Simulation summary

Crystal & Symmetry & Functional & Result \\
\hline
NaHg2AlS4 & I-42m & DFT-HSE06 & lowest optical phonon at the zone centre (negative if imaginary) 23.58 cm⁻¹ \\
orthorhombic Ta5Mo & #65 & PET-MAD-S 1.6 (machine-learned potential) & bulk modulus 153 GPa \\